Calculated properties

In<sub>2</sub>GaAl<sub>3</sub>N<sub>6</sub> [Cm], -3.6% (001) biaxial strain, out-of-plane dimension fixed by DFT (PBE) -> mean electron mass 0.23 m_e
BaSrF<sub>2</sub>Cl<sub>2</sub> [Imma] by DFT (PBE) -> mean electron mass 0.59 m_e
Ba2TiZrO6 [P4/mmm] by r2SCAN meta-GGA -> mean electron mass 0.67 m_e
cubic perovskite PbSnO<sub>3</sub> [Pm-3m] by DFT (PBE) -> mean electron mass 0.23 m_e
alpha-GeS, under biaxial strain of -0.5% in the (100) plane by rev-vdW-DF2 -> mean electron mass 0.25 m_e
BaAg<sub>2</sub>O<sub>2</sub> [I4<sub>1</sub>/amd], +1% (110) biaxial strain, out-of-plane dimension fixed by DFT (PBEsol) (remark: doubtful: the differences between the cells may be largely numerical noise or rounding) -> mean electron mass 0.94 m_e
Ga<sub>4</sub>AlPAs<sub>4</sub> [Cm] by DFT (PBE) -> mean electron mass 0.07 m_e
In<sub>5</sub>GaP<sub>6</sub> [P3m1], -1.5% axial strain in the [0001] direction by SCAN -> mean electron mass 0.12 m_e
tetragonal BiOCl [P4/nmm] by r2SCAN+rVV10 -> mean electron mass 0.35 m_e
trigonal W₂SSeTe₂ [P3m1] by rev-vdW-DF2 -> mean electron mass 0.56 m_e
K<sub>2</sub>TaNbO<sub>6</sub> [Pm] by r2SCAN meta-GGA -> mean electron mass 0.50 m_e
SiC [P3m1] by DFT (PBE) -> mean electron mass 0.35 m_e; vs experiment: SiC (α, wurtzite, P63mc): electron mass 0.6 m_e
PbSe [Cmcm] by rev-vdW-DF2 -> mean electron mass 0.12 m_e; vs experiment: PbSe (Fm-3m): electron mass 0.3 m_e (density-of-states)
SnSi<sub>7</sub>C<sub>8</sub> [Pm], under biaxial strain of -1.5% in the (001) plane by GFN1-xTB (tight binding) (remark: doubtful) -> mean electron mass 0.57 m_e
CdS [P6<sub>3</sub>mc], lattice parameters set to CdSe values by DFT-LDA -> mean electron mass 0.08 m_e; vs experiment: unstrained CdS (hexagonal, P63mc): electron mass 0.21 m_e
HfZrI<sub>4</sub>Cl<sub>4</sub> [P2], lattice parameters set to HfZrBr<sub>4</sub>Cl<sub>4</sub> values by PBE+D3(BJ) (remark: doubtful) -> mean electron mass 1.40 m_e
In<sub>2</sub>AlN<sub>3</sub> [P-3m1], external pressure of 8 GPa by GLLB-SC -> mean electron mass 0.17 m_e
AlGa<sub>3</sub>N<sub>4</sub> [P3m1], -2.25% axial strain in the [11-20] direction by DFT (PBE) -> mean electron mass 0.21 m_e
AlB<sub>5</sub>N<sub>6</sub> [P-62m], +3% axial strain in the [1-100] direction by GFN1-xTB (tight binding) (remark: doubtful: the result may have an error that comes from the set-up or the analysis) -> mean electron mass 1.54 m_e
YSi<sub>2</sub>TaO<sub>8</sub> [I-4m2] by DFT-LDA -> mean electron mass 1.79 m_e
CaSrTi<sub>2</sub>O<sub>6</sub> [P4/mmm] by DFT (PBE) -> mean electron mass 0.57 m_e
Mg2SnHfO6 [R3] by LAK -> mean electron mass 0.43 m_e
LaYO3 [P3m1], +1% uniaxial strain along [0001] by DFT (PBEsol) -> mean electron mass 1.89 m_e
YGa<sub>2</sub>Al<sub>3</sub>N<sub>6</sub> [P3m1], under biaxial strain of +3% in the (11-20) plane by GLLB-SC -> mean electron mass 0.25 m_e
SrTiO<sub>3</sub> [Amm2] by DFT (PBEsol) -> mean electron mass 0.57 m_e; vs experiment: SrTiO3 (Pm-3m): electron mass 1.3 m_e (density-of-states, degenerate n-type, Schottky barrier tunnelling)
Cd<sub>2</sub>Zn<sub>6</sub>S<sub>6</sub>TeSe [Pm], under biaxial strain of +2% in the (100) plane by DFT (PBEsol) -> mean electron mass 0.12 m_e
SnGeSi<sub>4</sub>N<sub>8</sub> [Pm] by GFN1-xTB (tight binding) -> mean electron mass 1.51 m_e
half-Heusler TaFeSb [F-43m] by DFT (PBEsol) -> mean electron mass 0.34 m_e
CdSO4 [Cmcm] by LDA+U -> mean electron mass 0.43 m_e
Na<sub>4</sub>GeCS<sub>6</sub> [Cm] by PBE+D3(BJ) -> mean electron mass 1.40 m_e
SrCaHfZrO<sub>6</sub> [F-43m], external pressure of 3 GPa by DFT (PBEsol) -> mean electron mass 0.48 m_e
Pb2ZrTiO6 [P4/mmm], on the lattice of Ba2ZrTiO6 by DFT (PBEsol) -> mean electron mass 0.27 m_e